Simulation summary

With rev-vdW-DF2, we obtain for H2 adsorbed on CO-precovered Ru(0001) with 5.9 CO per nm² (supercell area of 1.02 nm²) a nearest-neighbour H_ads–Ru_surf distance of 1.75 Å and an internal H-H bond length of the adsorbate of 0.91 Å.